With HISS, we obtain for a neutral Mg vacancy (site 2 of 3) in SrMg6Al2 (P4/mmm) (72-atom cell) a DOS near E$_{F}$ (about ±0.4 eV) of 0.385 states/eV per atom.

Calculations on Ti substituting for Zr in Zr2Ni2Au (P4/mbm) (1 in 12) with GGA-PBEsol yield a DOS near E$_{F}$ (about ±0.4 eV) of 0.710 states/eV per atom.